crystal & system & theory & remark & result \\
\hline
Pb segregated at the Σ5 (210)[001] symmetric tilt grain boundary in fcc Al & replacing aluminum 2.0 Å from the grain-boundary plane, one solute atom for every 0.89 nm² & DFT-r2SCAN & this method missed its lab check & segregation energy from a substitutional site in bulk Al (negative if bound) -0.92 eV \\
Ti at the coincidence interface of Al(111) with Ti-terminated TiN(111) & one solute atom per 0.90 nm², matched at 13:12 surface cells, rotated by 16.1°, TiN strained by -1.7% and -1.7% & DFT-r2SCAN & not checked against measurements; an idealized interface, with no sites tried inside the TiN; may depend on the cell's size & segregation energy from a substitutional site in bulk Al (negative if bound) (most stable site) -0.25 eV \\
Cu at the coincidence interface of Al(111) with Al2-terminated α-Al2O3(0001) & 0.83 nm² of interface per solute atom, surface cell ratio 3:1, relative rotation 30°, residual Al$_{2}$O$_{3}$ strain 2.8% / 2.8% & DFT-r2SCAN & not checked against measurements; an idealized interface, with no sites tried inside the Al2O3; the interface's composition is only metastable & segregation energy from a substitutional site in bulk Al (negative if bound) (most stable site) -0.09 eV \\